Q: What does r2SCAN give for LiTc3As2 (space group C2/m)?
A: The formation energy from the elements is -0.34 eV atom⁻¹.

Q: What does r2SCAN give for ordered Li2Mg0.5Hg0.5 (space group P-3m1, no. 164)?
A: The bulk elastic modulus is 27 GPa.

Q: What does r²SCAN+rVV10 give for Sb2F7 (space group P21/m, no. 11)?
A: The bulk elastic modulus is 26 GPa.

Task: estimate the r2SCAN result for a NbCo2B4(001) slab (space group Immm, no. 71) (spin polarisation off).
Answer: surface formation energy 2.82 J/m^2